Computed values

## tetradymite (Bi2Te2S) (R-3m), Sb substituting for Bi, 1 in 14
r²SCAN+D3(BJ) results
substitution energy E_sub: 0.4 eV

## Ba2PtAuAl4 (No. 38), (010)-oriented surface, 6.4 Å thick layer
HSE06 hybrid DFT results
calculated band gap: 0.0 eV

## ZrPtSe2Te2 (Cm), sheet, 2 layers
r2SCAN meta-GGA results
remark: doubtful
VBM depth below vacuum: 5.1 eV

## CaIrGa4 (No. 51), (001)-oriented surface, 20.7 Å thick layer
HSE06 hybrid DFT results
average DOS within approximately ±0.2 eV of the Fermi level: 0.304 states/eV per atom

## MgTi (No. 129), Mn replacing Mg (MnMg), 1/18 substitution
PET-OMat-S (machine-learned potential) results
substitution energy E_sub: 0.7 eV

## MgTi2Mo (No. 123), (110)-oriented surface, 9.1 Å thick layer
optPBE-vdW results
average DOS within approximately ±0.2 eV of the Fermi level: 1.278 states/eV per atom

## cubic barium disilicide, Nb replacing Si (NbSi), 1/16 substitution
vdW-DF2 results
net spin magnetization integrated over the cell: 3 Bohr magnetons
max. atomic spin moment m_s: 1.435 Bohr magnetons

## RuPdZnGa (No. 216)
PET-MAD-S 1.6 (machine-learned potential) results
volume per atom: 14 Å^3/atom

## Nb2IrSi2 (No. 127), (100)-oriented surface, 9.2 Å thick layer
r2SCAN meta-GGA results
E_vac − E_F: 4.3 eV

## Ag3Sb (No. 194)
GGA-PBEsol results
average DOS within approximately ±0.4 eV of the Fermi level: 0.269 states/eV per atom
Voigt–Reuss–Hill shear modulus: 21.06 GPa
Hill Young's modulus E_H: 59.03 GPa
elastic constant C11: 120.8 GPa
elastic constant C12: 87.73 GPa
elastic constant C13: 86.15 GPa

## La2AgSi (No. 11)
HSE06 hybrid DFT results
average DOS within approximately ±0.2 eV of the Fermi level: 0.827 states/eV per atom

## Sc2SiS, (11-20) film, roughly 7 Å in thickness, a {110} face of the cubic parent, outermost scandium substituted with indium
mTASK results
remark: doubtful
E_vac − E_F: 3.9 eV

## Sr2ScZrO6 (No. 12), N replacing O (NO) (3-fold site), 1/18 substitution
r2SCAN meta-GGA results
substitution energy E_sub: 5.2 eV

## SiBiTe3 (No. 162), sheet, 1-layer
TASK results
VBM depth below vacuum: 5.5 eV

## Sn3Ge5C2 (No. 44), (100)-oriented surface, 7.7 Å thick layer
r2SCAN meta-GGA results
E_vac − E_F: 4.5 eV

## LiScPdSn (F-43m)
r2SCAN meta-GGA results
volume per atom: 17 Å^3/atom

## SrMnSb2 (P4/nmm), (101) surface, 8.1 Å film
DFT-LDA results
remark: not the ground state
magnetization M: 0.6 μB per atom

## Au4AgCu2 (No. 55), neutral Cu antisite on the Au site (CuAu) (11-fold site), 28 atoms/cell
r2SCAN meta-GGA results
average DOS within approximately ±0.4 eV of the Fermi level: 0.296 states/eV per atom

## Pt12Si3Ge (No. 111)
MS-B86bl results
remark: doubtful: it includes the strain energy of another functional's geometry
ΔE_mix vs. I4/mcm Pt3Ge and I4/mcm Pt3Si: 2.793 meV atom⁻¹

## sodium manganese silicate (No. 7), neutral missing Na atom (VNa) (site 2 of 2), 32 atoms/cell
HSE06 hybrid DFT results
calculated widest gap in the density of states around E_F: 3.115 eV
calculated ε(lowest unoccupied) − ε(highest occupied): 0.145 eV
net spin magnetization integrated over the cell: 19 Bohr magnetons
max. atomic spin moment m_s: 4.205 Bohr magnetons

## ZrPd7As2 (No. 69), Au replacing Pd (AuPd) (12-fold site), 1/21 substitution
DFT-LDA results
remark: doubtful: it includes the strain energy of another functional's geometry
substitution energy E_sub: 0.7 eV

## MgCdS2 (No. 59), (010)-oriented surface, 10.6 Å thick layer
PET-OMat-S (machine-learned potential) results
surface formation energy: 0.3 J/m²

## L21 TaCo2Al, Ni replacing Al (NiAl), 1/8 substitution
GGA-PBEsol results
average DOS within approximately ±0.4 eV of the Fermi level: 0.609 states/eV per atom
spin polarization ratio near the Fermi energy: 13.39 %
net spin magnetization integrated over the cell: 12.55 Bohr magnetons
max. atomic spin moment m_s: 0.879 Bohr magnetons

## InGa3PAs3 (No. 38), Ge replacing Ga (GeGa) (next to 2 As and 2 P), 1/12 substitution
BEEF-vdW results
calculated ε(lowest unoccupied) − ε(highest occupied): 0.000 eV

## VGe2 (P6222)
BEEF-vdW results
remark: doubtful: it includes the strain energy of another functional's geometry
heat of formation: -0.1 eV/atom

## MnAsSe (No. 14), (001)-oriented surface, 5.3 Å thick layer
GGA-PBEsol results
avg. NN distance r_NN: 2.384 Å
slab thickness between the outermost nuclei: 3.679 Å
minimum interatomic distance: 2.353 Å

## Mg5ZnGa6 (No. 71), (001)-oriented surface, 19.0 Å thick layer
r2SCAN meta-GGA results
average DOS within approximately ±0.2 eV of the Fermi level: 0.357 states/eV per atom

## SnZnS2 (No. 8), sheet, 1-layer
rVV10 results
directionally averaged hole effective mass (harmonic mean): 0.752 m_e

## Sr2Ta2O7 (Cmcm), As substituting for O (site 4 of 5), 1 in 28
r²SCAN0 results
calculated ε(lowest unoccupied) − ε(highest occupied): 2.606 eV
net spin magnetization integrated over the cell: 1 Bohr magnetons
max. atomic spin moment m_s: 0.467 Bohr magnetons

## NaNpCO5 (No. 31), (100)-oriented surface, 7.3 Å thick layer
GGA-PBEsol results
max. atomic spin moment m_s: 1.663 Bohr magnetons

## Y3AgCu2 (No. 123)
N12 results
average DOS within approximately ±0.2 eV of the Fermi level: 0.590 states/eV per atom

## Ir3Ga2Al (No. 123), (101)-oriented surface, 8.6 Å thick layer
r²SCAN+SOC results
E_vac − E_F: 4.3 eV